{"compound": "hafnium tantalum niobium carbide Hf3Ta2NbC6", "space_group": "C2/m, #12", "method": "PET-MAD-S 1.6 (machine-learned potential)", "remark": "without LO-TO splitting", "maximum zone-center phonon frequency (no LO-TO splitting) [1/cm]": 668}